Computed values

Calculations on BiInAg4 (F-43m) with mBEEF yield a computed HOMO-LUMO energy gap ΔEHL of 0.000 eV.
Calculations on a Ga dopant on an In site (GaIn) (site 6 of 7) in In7P2As2Sb3 (R3m) (with 14.3% gallium) with DFT-LDA yield a computed HOMO-LUMO energy gap ΔEHL of 0.000 eV.
With r2SCAN meta-GGA, we obtain for a Sn dopant on a Ga site (SnGa) (site 1 of 4) in Ga4In2As5Sb (Pm) (1-in-8 replacement) a computed HOMO-LUMO energy gap ΔEHL of 0.000 eV.
Calculations on a Co dopant on a Ca site (CoCa) in perovskite calcium titanium trioxide (Pnma) (1-in-8 replacement) with CAM-B3LYP yield a computed HOMO-LUMO energy gap ΔEHL of 6.569 eV, a net magnetic moment of the simulation cell (spin only) of 3 μB and a largest local magnetic moment (spin contribution) of 2.490 μB.
With HSE06 hybrid DFT, we obtain for a Cl dopant on a N site (ClN) in cubic indium mononitride (1-in-16 replacement) a computed HOMO-LUMO energy gap ΔEHL of 0.000 eV.
Calculations on a Hg dopant on an Ag site (HgAg) in Ag2GeSTe2 (Cm) (1-in-12 replacement) with r2SCAN meta-GGA yield a computed HOMO-LUMO energy gap ΔEHL of 0.000 eV.
With DD-r²SCANH, we obtain for a neutral native Sc interstitial (Sc_i) in AlGaScN3 (Cmc21) (24-atom simulation cell) a computed HOMO-LUMO energy gap ΔEHL of 1.332 eV, a net magnetic moment of the simulation cell (spin only) of 1 μB and a largest local magnetic moment (spin contribution) of 0.062 μB.
With GFN1-xTB (tight binding), we obtain for an Al dopant on a B site (AlB) (site 3 of 5) in B5N3As2 (Cm) (with 10% aluminum) (remark: doubtful: it relaxed to a cell whose proportions differ from the given one's by over 8%) a computed HOMO-LUMO energy gap ΔEHL of 0.196 eV.
Calculations on a P dopant on a S site (PS) in TlLiSSe (C2) (1-in-10 replacement) with DFT (PBEsol) yield a computed HOMO-LUMO energy gap ΔEHL of 0.179 eV.
With r2SCAN meta-GGA, we obtain for ordered In0.75Al0.25As0.5Sb0.5 (P3m1) a computed HOMO-LUMO energy gap ΔEHL of 0.000 eV.
With HSE06 hybrid DFT, we obtain for a neutral vacancy on the Te sublattice (VTe) (site 1 of 3) in ordered Sn0.5Ge0.5Se0.5Te0.5 (P3m1) (48-atom simulation cell) a computed HOMO-LUMO energy gap ΔEHL of 0.136 eV.
Calculations on RuLaBa2O6 (P-1) with DFT (PBEsol) (remark: not the ground state) yield a computed HOMO-LUMO energy gap ΔEHL of 0.114 eV.
With DFT (PBEsol), we obtain for an Y dopant on a Sc site (YSc) in ZrCuScSe4 (Imma) (1-in-4 replacement) a computed HOMO-LUMO energy gap ΔEHL of 0.000 eV.
With HSE06+D3(BJ), we obtain for a neutral Li-on-Te antisite in Li3HTeO4 (P21/m) (36-atom cell) a computed HOMO-LUMO energy gap ΔEHL of 2.496 eV, a net magnetic moment of the simulation cell (spin only) of 3 μB and a largest local magnetic moment (spin contribution) of 0.948 μB.
With PBE0-1/3, we obtain for a neutral vacancy on the O sublattice (VO) (site 4 of 4) in CuMn2As2O8 (P-1) (26-atom simulation cell) a computed HOMO-LUMO energy gap ΔEHL of 4.633 eV, a net magnetic moment of the simulation cell (spin only) of 22 μB and a largest local magnetic moment (spin contribution) of 4.423 μB.
Calculations on an Y dopant on a Ba site (YBa) in PdBaTe (P63/mmc) (1-in-8 replacement) with vdW-DF2 yield a computed HOMO-LUMO energy gap ΔEHL of 0.000 eV.